Calculated properties

| Formula | Symmetry | Theory | Remark | Calculated band gap [eV] |
|---|---|---|---|---|
| Cr$_2$SiO$_6$ | #136 | HSE06 | - | 1.25 |
| Ni3SiO5 | R-3 | r2SCAN+U | - | 3.60 |
| AgBI4 | I-4 | r2SCANh | - | 3.78 |
| ZnMo$_2$O$_7$ | #2 | HSE06 | - | 3.49 |
| GaMoSbSe$_5$ | #147 | r2SCAN+rVV10 | - | 0.00 |
| CsRbPbSn | #15 | HSE06 | - | 0.92 |
| trigonal Co₉MnZrTm₅Si₂ | P3m1 | r2SCAN | 4f levels left out | 0.00 |
| LiLu(NO$_3$)$_4$ | #1 | HSE06 | - | 5.83 |
| Na$_8$CdIn$_6$TiS$_{16}$ | #10 | DD-r2SCANH with spin-orbit coupling | - | 1.96 |
| Cs4CuGaTe4 | I222 | HSE06 | - | 2.37 |
| pyrochlore Y2Ti2O7 | Fd-3m | HSE06 | - | 4.50 |
| HfSbSiSe$_6$ | #12 | HSE06+D3 | - | 0.79 |